At the PET-OMat-S (machine-learned potential) level, NbCrHfN<sub>3</sub> (space group I4mm) shows a volume of 10.7 Å³ per atom.